Simulation summary

Compound & Symmetry & System & Method & Remark & Result \\
\hline
Bi5SbS9 & - & sheet, +3% biaxial strain in its plane & LAK & - & IP 6.5 eV \\
hexagonal beryllium silicon nitride (BeSiN2) & P-6m2 & - & PBEsol & - & density of states within about 0.2 eV of the Fermi energy 0.116 states/eV per atom \\
orthorhombic hafnium titanium oxide HfTi3O8 & C222 & -1.2% uniaxial deformation along [010] & PBE & doubtful & hole effective mass mh* harmonically averaged over directions 2.246 m0 \\
orthorhombic tungsten vanadium oxide WVO4 & Pmn21 & -1.5% biaxial strain parallel to (010) & rSCAN & - & density of states within about 0.4 eV of the Fermi energy 0.328 states/eV per atom; degree of spin polarisation around EF 43.53 %; highest spin moment of any atom 1.611 Bohr magnetons \\
tetragonal TiNb3CN3 & P4/mmm & +2% biaxial strain parallel to (001) & r2SCAN & doubtful & strain energy Es 14.60 meV per atom \\
monoclinic In2GaPSb2 & C2/m & - & PBE & - & lattice constant a 6.134 Å; cell parameter along the b axis 5.925 Å; unit-cell parameter c 17.88 Å; density 5.875 g cm⁻³; average nearest-neighbor distance 2.683 Å; conventional unit-cell parameter β 92.86 ° \\
cubic barium zirconium niobium oxide Ba2ZrNbO6 & Fm-3m & - & PBE & without LO-TO splitting & highest-frequency Γ mode without LO–TO splitting 719 1/cm \\
cubic KBH4 & F-43m & - & WC & - & conduction-band effective mass 0.65 m0 \\
orthorhombic Ru-Pt compound Ru11Pt & Pmm2 & [100] axis strained by +1.5%, remaining dimensions unchanged & r2SCAN & - & computed Eg 0.0 eV \\
orthorhombic WGe2SiO8 & Cmm2 & - & optB86b-vdW & - & computed Eg 0.0 eV \\
cubic Si4GeC3 & P-43m & -1% biaxial strain parallel to (001) & PET-MAD-S 1.6 (machine-learned potential) & - & volume 12 Å³/atom \\
α-LiMgP & - & [110] axis strained by +1%, remaining dimensions unchanged & LDA & - & strain energy Es 0.600 meV per atom; longitudinal stress in uniaxial tension (+) or compression (−) 1.174 GPa \\
tetragonal Zn3SSe2 & I-4m2 & - & PBE & - & density 4.768 g cm⁻³; average nearest-neighbor distance 2.428 Å; lattice constant a 3.990 Å; unit-cell parameter c 16.90 Å; average distance from the Zn site to its 4 nearest neighbors 2.442 Å \\
tetragonal cobalt zirconium silicide Co2ZrSi2 & I4/mmm & - & PET-OMAD-S (machine-learned potential) & - & volume 13 Å³/atom \\
orthorhombic zirconium tantalum niobium nitride ZrTaNb2N4 & Pmm2 & +2.4% biaxial strain parallel to (001) & SevenNet-l3i5 (machine-learned potential) & - & strain energy Es 19.62 meV per atom; average in-plane stress (σxx + σyy)/2 (tensile > 0) 11.55 GPa \\
trigonal copper(II) chloride (CuCl2) & P-3m1 & - & PBE+D3 & doubtful: it includes the strain energy of another functional's geometry & ΔE relative to P4/mmm -161.8 meV per atom \\